Simulation summary

Q: What does r²SCAN+U give for the (311) face of cubic MgCr2O4 (magnesium chromium oxide) (No. 227)?
A: The γ_surf is 2.08 J m-2.

Task: estimate the r2SCAN result for the (001) surface of Pd2Pt8As3Se5 (P1).
Answer: γ_surf 0.82 J m-2

Task: estimate the r2SCAN result for the orthorhombic ZnCN2(110) surface (No. 36).
Answer: γ_surf 0.49 J m-2

Q: What does r2SCAN give for the (001) surface of Li2Ba4SrGa2P4H2S2 (Imm2) (remark: may be polar)?
A: The γ_surf is 1.73 J m-2.

Task: estimate the r2SCAN result for the hexagonal Zr3GeN2(20-21) surface (No. 194).
Answer: γ_surf 1.67 J m-2

Q: What does r2SCAN give for the (100) face of GaAs (gallium arsenide)?
A: The γ_surf is 0.97 J m-2.
As measured, GaAs (zinc-blende, F-43m) has a surface energy of 0.86 J/m² ((110) face).

Task: estimate the r2SCAN result for the rhombohedral SnBiPSe(10-14) surface (No. 160).
Answer: γ_surf 0.32 J m-2

Q: What does r2SCAN give for the (010) surface of Rb6Cr7Te10 (Amm2)?
A: The γ_surf is 0.11 J m-2.